crystal	space group	case	theory	remark	result
bare W(110)	-	reaction [CHO2]* + HfCp(NMe2)3 → NMe2* + [CHO2]Hf(C5H5)(NMe2)2* (HfCp(NMe2)3 = (cyclopentadienyl)tris(dimethylamido)hafnium) at a full inhibitor layer of HCOOH (bound by HCOOH → CHO2* + ½ H2; 7.4 per nm²), less one molecule per cell,, 1.48 nm² cell	r2SCAN+rVV10	not checked against measurements; an unconfirmed saddle	transition-state energy (relative to the separated reactants) 1.64 eV; activation barrier (from the adsorbed state) 2.68 eV
single Ag atom on freestanding 1T-ZrS₂ monolayer with one S vacancy in the top S layer	-	-	rev-vdW-DF2 on r2SCAN+rVV10 geometries	not checked against measurements	barrier to pass through the sheet from where it lands (from above) 2.75 eV; barrier to pass through the sheet from where it lands (from below) 1.41 eV
an O vacancy near the interface of monoclinic HfO2(001) on amorphous SiO2	-	5.9 Å into the monoclinic HfO2 from interface 1, total charge +1, reaction: H in the O vacancy → the vacancy + H on a nearby anion	HSE06 + transition-state theory with a kT/h prefactor	one path at one site in one model; not checked against measurements	log10 of the zero-point-corrected forward rate per second (at 125 °C) -24.1; log10 of the zero-point-corrected forward rate per second (at 400 °C) -8.7
the gas-phase reaction BiH2Ph → BiH2 + Ph	-	-	a collision-limit estimate on CCSD(T)//PBE0-D3(BJ)	not checked against measurements	log10 of an upper bound on the high-pressure rate constant in s⁻¹ (200 °C) -9.2; log10 of an upper bound on the high-pressure rate constant in s⁻¹ (300 °C) -4.5; log10 of an upper bound on the high-pressure rate constant in s⁻¹ (400 °C) -1.2
hexagonal gallium mononitride	-	B substitutional on Ga neighboring a Ga-site vacancy, charge -2, spin 1/2, about C1 symmetry, nucleus: Ga with 4 N at 1.93 to 1.99 Å, 1.99 Å from the atom with the most spin	HSE06	the isotropic part lacks core polarization	isotropic ⁶⁹Ga hyperfine coupling a -101 MHz; axial ⁶⁹Ga hyperfine coupling b (A∥ = a + 2b) -1.83 MHz
I⁻ + CFI⁺ ion-pair channel of gas-phase CFI₂ under electron impact	-	-	PBE0-D3(BJ)//ωB97X-D3(BJ)	not checked against measurements	thermochemical threshold energy at 0 K 7.86 eV
bare (111) face of copper	-	MoO2Cl2 adsorbed on a full inhibitor layer of butanethiol (bound by BuSH → C4H9S* + ½ H2; 6.1 per nm²), less one molecule per cell,, simulation cell cross-section 1.48 nm²	rev-vdW-DF2//r2SCAN+rVV10	not checked against measurements; the inhibitors move aside, over an unknown barrier	molecular adsorption energy (negative if bound) -0.79 eV
Ta single atom on defective free-standing 1H-WSe₂ monolayer with a seven-atom vacancy (1 W + its 6 Se neighbours)	-	-	r2SCAN+rVV10	this method missed its lab check; may not be converged; the empty opening is metastable	energy relative to the free atom (at the transition state for passing through) -8.92 eV; energy relative to bulk Ta (at the transition state for passing through) -0.62 eV; energy relative to an adatom on the pristine sheet (at the transition state for passing through) -6.93 eV
an extra O atom in amorphous WSi2	-	mean over cells, without zero-point energy	r2SCAN	not checked against measurements; the glass itself settled at a site, which makes this unsure; a learned potential made the glass	solution energy at the most stable site (per atom, from triplet O2 gas) -3.05 eV
CHNH₂* → CNH₂* + H* on Ru(0001)	-	-	harmonic transition-state theory on rev-vdW-DF2	this method missed its lab check on barriers	log10 of the forward rate constant in s⁻¹ (200 °C) 13.0; log10 of the forward rate constant in s⁻¹ (300 °C) 13.1; log10 of the forward rate constant in s⁻¹ (400 °C) 13.1; log10 of the backward rate constant in s⁻¹ (300 °C, per site at unit coverages) 6.6
Nb on W's site in free-standing monolayer WS2 (2H) under 2% biaxial tension	-	-	r2SCAN+rVV10	not checked against measurements	formation energy when neutral (from bcc Nb and bcc W) -0.99 eV
a-In–Ga–Zn–O with cation ratio In:Ga:Zn = 1:1:4	-	O atom (bonded to 1 Ga and 2 Zn; to 1 In, 1 Ga and 1 Zn without the defect; 3.57 Å from the defect) at interstitial H (charge +1; as a hydroxyl; nearest metals In at 2.5 Å, Zn at 2.5 Å, Zn at 2.5 Å, Zn at 2.7 Å and In at 2.8 Å)	r2SCAN	not checked against measurements; a learned potential made the glass; includes a lasting rearrangement of the glass; without the cell's charged background, about 0.2 eV higher per unit of positive charge; with the core hole its sign may differ	initial-state O 1s binding-energy shift (relative to its element's mean in the defect-free film) 0.47 eV; initial-state O 1s binding-energy shift (relative to the same atom without the defect) 0.65 eV
amorphous Al₂O₃ with 7.2 OH per 100 Å² of surface	-	reaction O-[C2H5]* + MoCl5 → O-MoCl4* + [C2H5]Cl at a full inhibitor layer of iodoethane (bound by EtI + H* → C2H5* + HI; 4.5 per nm²), supercell area 1.11 nm², p_gas = 10 Pa	transition-state theory on HSE06-D3(BJ)//r2SCAN+rVV10	not checked against measurements; from a constrained structure, not a true saddle; one patch of a glass that a learned potential made; the slab has a lower form; with estimated vibrations	log10 of the rate constant of the reaction from the adsorbed state in s⁻¹ (400 °C) -10.1
[11̄00](112̄7) symmetric tilt GB (tilt axis, then GB plane) in hcp Zr	-	-	LAK + Landauer transport	the same calculation in r2SCAN missed its lab check; may depend on the cell's size	specific resistance 3.42 fΩ m²; mean electron reflection probability 65.3 %; Landauer conductance per area 0.1909 ×10¹⁵ S/m²
a-InGaO (In:Ga = 1:1)	-	Ga atom (bonded to 4 O; 3.97 Å from the defect) at interstitial H (charge +1; as a hydroxyl; nearest metals Ga at 2.3 Å, Ga at 2.3 Å, Ga at 2.5 Å, Ga at 2.9 Å and In at 3.2 Å)	r2SCAN	such values missed their lab check; a learned potential made the glass; the sign means little, as η is near 1	quadrupole coupling C_Q of ⁷¹Ga 11.8 MHz; field-gradient asymmetry η 0.93
2H-aluminium nitride	-	O substitutional on N neighboring an Al-site vacancy, charge -1, spin 1/2, about C1 symmetry, nucleus: N with 3 Al at 1.86 to 1.88 Å, with the most spin	DD-PBE0 on HSE06 geometries	-	isotropic ¹⁴N hyperfine coupling a 28.8 MHz; axial ¹⁴N hyperfine coupling b (A∥ = a + 2b) 36.5 MHz; quadrupole coupling eQVzz/h of ¹⁴N 5.36 MHz; net spin on the atom (in its Voronoi cell) 0.805 electrons
otherwise H-covered 4H-SiC(0001) with bilayer steps	-	reaction SiHCl3(g) → SiCl3* + H* (dissociative adsorption) at two neighbouring atoms of a step's edge (bare C and bare C), 2.62 nm² cell	r2SCAN+rVV10	not checked against measurements	adsorption energy before reaction (negative if bound) -0.35 eV; reaction energy (from the separated reactants to the product) -3.24 eV
B2 TiRh	-	-	PBEsol	not checked against measurements; the phonons aren't converged; the lattice has imaginary phonons at 295 K in one or more functionals	product ρλ of resistivity and mean free path (constant mean free path) 5.25 ×10⁻¹⁶ Ω m²
Mo(C₂H₄)(CO) → Mo(CO) + C₂H₄ (gas phase)	-	-	PBE0-D3(BJ)//ωB97X-D3(BJ)	not checked against measurements; a ground state's spin is unsure	bond dissociation energy at 0 K 1.66 eV
wet-etch step in which aqueous HF cleaves the Ge-H bond of SiGe (modeled as the cluster GeH(SiH₃)F-H)	-	3 added explicit waters, c(etchant) = 1 mol/L, direct no-adduct path instead of the lowest path located	r2SCAN-D4/SMD//B3LYP-D4	this method missed its lab check; ωB97M-V's barriers for Ge and SiGe are far above those from measured etch rates	Gibbs energy barrier at 25 °C (largest rise from the reactants or any minimum reached first) 104.6 kJ/mol
α-germanium	-	Si at a substitutional site neighboring Sn at a substitutional site, at the measured lattice, charge 0, C3v symmetry, atom: the defect's Si, with 3 Ge and 1 Sn as neighbours	r2SCAN	-	on-site force constant (stiffest axis, with all other atoms held) 12.8 eV/Å²; on-site force constant (middle axis, with all other atoms held) 12.8 eV/Å²; on-site force constant (softest axis, with all other atoms held) 12.7 eV/Å²
gaseous P(iPr)Cl2	-	name: dichloro(isopropyl)phosphine	B2GP-PLYP-D3(BJ)//ωB97X-D3(BJ)	-	vertical ionization energy 9.32 eV
CH₃ adsorbed at the Ru/Si-terminated (110) face of CsCl-type RuSi	-	-	r2SCAN+rVV10//rev-vdW-DF2	the same calculation in rev-vdW-DF2 missed its lab check on binding energies	harmonic free energy of adsorption at 10 Pa (200 °C) -0.50 eV; harmonic free energy of adsorption at 10 Pa (300 °C) -0.27 eV; harmonic free energy of adsorption at 10 Pa (400 °C) -0.05 eV
polar orthorhombic HfO₂ (space group 29) with a cation-site Ce fraction of 6.25%	-	ε = -3% (biaxial), (111) film, Hf₃₀Ce₂O₆₄ SQS supercell, uniform P reversal, spacer and polar layers trading places	PBEsol	not checked against measurements	switching barrier 26.5 meV per formula unit; energy of the reversed state relative to the start, with the dopants left in place 0.0 meV per formula unit; spontaneous polarization (half the charge switched along c) 55.4 μC/cm²
Mo on Hf's site in a stack of monoclinic HfO2(010) between Mo(110) electrodes with 5.6 more O per nm²	-	interface 2, m-HfO₂ side, 10.5 Å from the electrode's surface plane, site bonded to 7 O, 9.4×10¹³ /cm²	HSE06	one site in one model; another charge is nearly as low	charge state at the electrode's Fermi level -1 e; number of Bader electrons that the electrode gains from the defect -0.39; length of the Mo atom's shortest bond, to O 2.02 Å; Bader charge of the Mo atom 1.98 e
the reaction CHCHCCHCHC* → CHCCHCHC* + CH* on Co(0001)	-	-	harmonic transition-state theory on RPBE//rev-vdW-DF2	-	log10 of the forward rate constant in s⁻¹ (200 °C) 3.7; log10 of the forward rate constant in s⁻¹ (300 °C) 5.4; log10 of the forward rate constant in s⁻¹ (400 °C) 6.6; log10 of the backward rate constant in s⁻¹ (300 °C, per site at unit coverages) 1.7
neutral Al atom interacting with a neutral Hf atom in vacuum	-	putative electronic ground state	scalar-relativistic r2SCAN	-	highest occupied orbital energy (0.6 Å apart) -4.03 eV; highest occupied orbital energy (0.7 Å apart) -3.86 eV; highest occupied orbital energy (0.8 Å apart) -3.81 eV; highest occupied orbital energy (0.9 Å apart) -3.62 eV; highest occupied orbital energy (1 Å apart) -3.85 eV; highest occupied orbital energy (1.1 Å apart) -3.91 eV
wurtzite zinc monoxide	P6₃mc, no. 186	Mg substitutional on Zn neighboring a Zn-site vacancy, spin-1 center in the 0 charge state, symmetry close to C1	HSE06	-	net spin on all the Mg atoms 0.00 electrons; net spin on all the O atoms 1.97 electrons; net spin on all the Zn atoms 0.03 electrons
CH3NH2 adsorbed on Si-terminated tetragonal WSi2(112)	-	-	detailed balance with unit sticking on optB88-vdW//rev-vdW-DF2	the same calculation in rev-vdW-DF2 missed its lab check on binding energies	log10 of the desorption rate constant in s⁻¹ (200 °C) 4.2; log10 of the desorption rate constant in s⁻¹ (300 °C) 6.3; log10 of the desorption rate constant in s⁻¹ (400 °C) 7.8
wurtzite-structure AlN containing 16.7 at.% calcium and 16.7 at.% hafnium relative to total cations	-	film orientation (0001), +2% biaxial strain, Al₃₂Ca₈Hf₈N₄₈ simulation cell, one quasi-random structure	r2SCAN	not checked against measurements	lattice constant a 3.369 Å; lattice constant c 5.047 Å
CH4 adsorbed on Pt(111)	-	-	r2SCAN+rVV10//rev-vdW-DF2	the same calculation in rev-vdW-DF2 missed its lab check	adsorption energy (negative if bound) -0.21 eV
an isolated pair of neutral Fe and Bi atoms	-	lowest electronic state found, classical scattering by the repulsive part of the potential, by centre-of-mass energy	scalar-relativistic LDA	not checked against measurements	momentum-transfer cross section (at 100 eV) 4.75 Å²; momentum-transfer cross section (at 300 eV) 3.03 Å²; momentum-transfer cross section (at 1000 eV) 1.68 Å²; momentum-transfer cross section (at 3000 eV) 0.925 Å²